Computed values

When tetragonal MgY2 (space group P4/mmm) is calculated with HSEsol+SOC, the mean density of states in a window of roughly ±0.2 eV centred on EF is 1.043 states/eV per atom.

We ran HSE on hexagonal Ru2Ni (space group P-62m) and found that its mean density of states in a window of roughly ±0.2 eV centred on EF is 0.856 states/eV per atom.

We ran GGA-PBEsol on cubic Ag2SnH6 (space group Fm-3m) and found that its mean density of states in a window of roughly ±0.2 eV centred on EF is 0.190 states/eV per atom.

We ran WC on orthorhombic TaRuZnNi (space group Pmmm) and found that its mean density of states in a window of roughly ±0.2 eV centred on EF is 0.679 states/eV per atom and its avg. Fermi velocity vF is 3.050 10⁵ m/s.

When cubic Ti2RhZn (space group Fm-3m) is calculated with BLYP, the mean density of states in a window of roughly ±0.2 eV centred on EF is 1.153 states/eV per atom and the avg. Fermi velocity vF is 2.321 10⁵ m/s.

We ran HSE on tetragonal Mg3Sc4Zr (space group P4/mmm) and found that its mean density of states in a window of roughly ±0.2 eV centred on EF is 0.641 states/eV per atom.

We ran rev-vdW-DF2 on Pb3STe2 (space group Imm2) (on the lattice of Hg3STe2) and found that its mean density of states in a window of roughly ±0.2 eV centred on EF is 0.134 states/eV per atom.

When monoclinic Y2Cu3Zn (space group Cm) is calculated with AM05, the mean density of states in a window of roughly ±0.2 eV centred on EF is 0.677 states/eV per atom.

When tetragonal IrCu (space group I41/amd) is calculated with GGA-PBEsol, the mean density of states in a window of roughly ±0.2 eV centred on EF is 0.928 states/eV per atom, the avg. Fermi velocity vF is 3.037 10⁵ m/s, the Hill-averaged shear modulus GH is 94.28 GPa, the Young's modulus E in the Hill approximation is 253.4 GPa, the elastic constant C11 is 338.3 GPa and the elastic constant C12 is 226.0 GPa.

When cubic Ti2Rh6B (space group Fm-3m) is calculated with GGA-PBEsol, the mean density of states in a window of roughly ±0.2 eV centred on EF is 0.565 states/eV per atom.

We ran r²SCAN on Ru2NiAl3 (space group P4/mmm) and found that its mean density of states in a window of roughly ±0.2 eV centred on EF is 0.527 states/eV per atom.

We ran HSE on hexagonal TiRhGe (space group P-62m) and found that its mean density of states in a window of roughly ±0.2 eV centred on EF is 0.531 states/eV per atom.

When orthorhombic RhCuAl6 (space group Cmmm) is calculated with rSCAN, the mean density of states in a window of roughly ±0.2 eV centred on EF is 0.367 states/eV per atom.

When NiAs-type ScTe (+3% axial strain along [11-20] at fixed cross-section) is calculated with DFT-LDA, the mean density of states in a window of roughly ±0.2 eV centred on EF is 0.822 states/eV per atom, the strain energy per atom is 7.277 meV per atom and the uniaxial stress σ (positive in tension) is 3.014 GPa.

We ran rev-vdW-DF2 on hexagonal Ti2GeN (space group P63/mmc) and found that its mean density of states in a window of roughly ±0.2 eV centred on EF is 0.547 states/eV per atom.

When ZrZnSi (space group P-6m2) is calculated with DFT-LDA, the mean density of states in a window of roughly ±0.2 eV centred on EF is 0.154 states/eV per atom and the avg. Fermi velocity vF is 4.469 10⁵ m/s.

When rhombohedral Sc2TeS (space group R3m) (biaxially strained by +1% in the (11-20) plane) is calculated with BEEF-vdW (remark: doubtful: the average over energy may be far from the value at the Fermi level itself, and can even change the other way), the mean density of states in a window of roughly ±0.2 eV centred on EF is 0.264 states/eV per atom.

We ran LAK on hexagonal Mn2CSb (space group P63/mmc) and found that its mean density of states in a window of roughly ±0.2 eV centred on EF is 0.521 states/eV per atom, its spin polarisation in the vicinity of the Fermi level is -8.67 % and its maximum atom-resolved spin moment is 2.970 μB.

When CoNiZn2 (space group P4/mmm) is calculated with GGA-PBEsol, the mean density of states in a window of roughly ±0.2 eV centred on EF is 0.944 states/eV per atom, the avg. Fermi velocity vF is 2.783 10⁵ m/s, the spin polarisation in the vicinity of the Fermi level is -63.00 %, the Hill-averaged shear modulus GH is 55.02 GPa, the Young's modulus E in the Hill approximation is 148.6 GPa and the elastic constant C11 is 244.2 GPa.

When cubic Mg4LaY (space group F-43m) (biaxially strained by -3% in the (110) plane) is calculated with r²SCAN+rVV10, the mean density of states in a window of roughly ±0.2 eV centred on EF is 0.882 states/eV per atom.

We ran DFT-LDA on tetragonal La2CdO2 (space group I4/mmm) and found that its mean density of states in a window of roughly ±0.2 eV centred on EF is 0.652 states/eV per atom.

We ran WC on tetragonal FeCo2Pd (space group P4mm) and found that its mean density of states in a window of roughly ±0.2 eV centred on EF is 0.813 states/eV per atom, its avg. Fermi velocity vF is 3.578 10⁵ m/s, its spin polarisation in the vicinity of the Fermi level is -57.49 % and its maximum atom-resolved spin moment is 2.757 μB.

We ran DFT-LDA on Zr4GaC2P (space group P-6m2) and found that its mean density of states in a window of roughly ±0.2 eV centred on EF is 0.428 states/eV per atom.

When hexagonal VSe (space group P63/mmc) (biaxially strained by -1.6% in the (0001) plane) is calculated with GGA-PBEsol (remark: not the ground state), the mean density of states in a window of roughly ±0.2 eV centred on EF is 1.113 states/eV per atom, the avg. Fermi velocity vF is 2.255 10⁵ m/s, the spin polarisation in the vicinity of the Fermi level is 42.27 %, the maximum atom-resolved spin moment is 1.726 μB, the strain energy per atom is 2.053 meV per atom and the ⟨σ∥⟩ (tension positive) is -1.114 GPa.